Calculated properties

Ir2Cu3 (R-3m), (10-11) surface, 6.9 Å film
functional: HISS
computed bandgap energy: 0.00 eV

titanium monosulfide (P-6m2, hexagonal)
functional: HSE12s
density of states within about 0.4 eV of the Fermi energy: 0.133 states/eV per atom

GaIn4AsPSb3 (Pm)
functional: HSE06
remark: doubtful: it includes the strain energy of another functional's geometry
excess enthalpy over a mechanical mixture of R3m GaIn4As2Sb3 and R3m GaIn4P2Sb3: 0.212 meV/atom

delafossite CuGaO2 (R-3m), Re substituting for Ga, 7.69% Re
functional: r2SCAN+D3(BJ)-ATM
remark: doubtful: the moment doesn't fit the electron count, so bands are partly filled on this k-mesh
net spin magnetic moment per cell: 2.518 Bohr magnetons
largest atomic spin magnetic moment: 1.472 Bohr magnetons

Ir4NiCuGa2 (P4/mmm), neutral Cu vacancy, 32-atom cell
functional: PBEsol
density of states within about 0.4 eV of the Fermi energy: 0.913 states/eV per atom
electron spin polarization in an energy window around EF: -3.43 %
net spin magnetic moment per cell: 4.688 Bohr magnetons
largest atomic spin magnetic moment: 0.597 Bohr magnetons

FeB4 (Pnnm), (010) surface, 5.3 Å film
functional: LDA
remark: doubtful: it includes the strain energy of another functional's geometry
surface formation energy: 4.35 J/m2

CaNiGa4(001) surface (Pmma, orthorhombic), thickness t = 13.6 Å
functional: PBEsol
surface formation energy: 0.80 J/m2

Ge3SSeTe (Cm), (010) surface, 5.9 Å film
functional: HSEsol
ionization potential (IP): 5.05 eV

BaSiTe3 (P-1), (100) surface, 5.6 Å film
functional: SCAN+rVV10
remark: doubtful: it includes the strain energy of another functional's geometry
surface formation energy: 0.19 J/m2

Ba3Nb2TiO9 (P-3m1, trigonal), point defect V_Ba (q = 0) (site 1 of 2), calculated in a cell of 30 atoms
functional: PBEsol
density of states within about 0.4 eV of the Fermi energy: 0.182 states/eV per atom

CaAg2S2 (P-3m1, trigonal)
functional: SevenNet-0 (machine-learned potential)
enthalpy of formation: -0.88 eV/atom

Ba2CoZnN (P4/mmm, tetragonal), point defect Ga_Co, 1 out of 6
functional: r2SCAN
a-axis length: 5.737 Å
c: 3.757 Å
doped-site bond distance d_avg, averaged over the 2 nearest neighbours: 2.532 Å
per-atom volume change ΔV/V0: 4.502 %

V3Cu (Cmmm), (010) surface, 5.8 Å film
functional: r2SCAN
density of states within about 0.2 eV of the Fermi energy: 1.008 states/eV per atom

Cu2HgGeS3Te (Cm, monoclinic)
functional: PET-MAD-S 1.6 (machine-learned potential)
remark: without LO-TO splitting
highest-frequency Γ mode without LO–TO splitting: 333 cm-1

PtAl4Si (R-3m)
functional: MACE-MPA-0 (machine-learned potential)
incompressibility: 95 GPa

CuBSe2 (Pna21)
functional: HSE06
a-axis length: 6.121 Å
unit-cell parameter b: 7.433 Å
c: 5.986 Å
theoretical density: 5.665 g/cc
mean nearest-neighbor separation: 2.139 Å
closest atom–atom distance: 2.052 Å

Sc2AsTe (R-3m, rhombohedral)
functional: r2SCAN+rVV10
atomic volume: 22.7 A^3/atom

lanthanum iodide (Cmcm, orthorhombic)
functional: HISS
computed smallest valence-to-conduction band gap at the same k-point: 3.208 eV

Al2TeSe4 (I4/m)
functional: PET-OMAD-S (machine-learned potential)
isotropic shear modulus μ (Hill approximation): 22.13 GPa
polycrystalline Young's modulus (Hill): 50.70 GPa
c11: 46.80 GPa
c12: -0.58 GPa
c13: 13.62 GPa
c33: 83.95 GPa

Ba2GeAs2 (P2_1/c, monoclinic)
functional: r2SCAN
median optical transition energy E_med: 3.242 eV

Mg2WRh3 (P4/mmm, tetragonal), point defect W_Mg (q = 0), 24 atoms per supercell, pure elements as reference
functional: optPBE-vdW
remark: doubtful: it includes the strain energy of another functional's geometry
defect formation enthalpy ΔHf: 0.58 eV

Pt2Ni5Ga2 (C2/m, monoclinic)
functional: BLYP
density of states within about 0.2 eV of the Fermi energy: 1.087 states/eV per atom

K6CuSi2O8 (P-1, triclinic)
functional: PBEsol+D3(BJ)
largest atomic spin magnetic moment: 0.548 Bohr magnetons

CdZn2Te3 (Cmc2_1, orthorhombic), point defect As_Te (next to 1 Cd and 3 Zn), 1 out of 18
functional: r2SCAN
a-axis length: 13.17 Å
unit-cell parameter b: 7.621 Å
c: 7.219 Å
doped-site bond distance d_avg, averaged over the 4 nearest neighbours: 2.457 Å
per-atom volume change ΔV/V0: -1.486 %